{"compound": "CaNiBN", "space_group": "P4/nmm, tetragonal", "method": "r2SCAN+rVV10", "net magnetic moment [μB per atom]": 0.00}
{"compound": "TiIrO4", "space_group": "Cmmm, orthorhombic", "method": "DFT-r2SCAN", "net magnetic moment [μB per atom]": 0.00}